DFT results

crystal  space group  system  functional  net spin moment of the cell [μB]  largest spin moment on one atom [μB]
willemite-II silicon nitride  I$\bar{4}$3d  neutral Si monovacancy (V$_{\mathrm{Si}}$), 28-atom cell  LDA  4  0.420
SnSi$_{5}$Ge$_{6}$  P3m1  neutral Ge monovacancy (V$_{\mathrm{Ge}}$) (site 5 of 6), 36-atom cell  PBE  0.000  0.000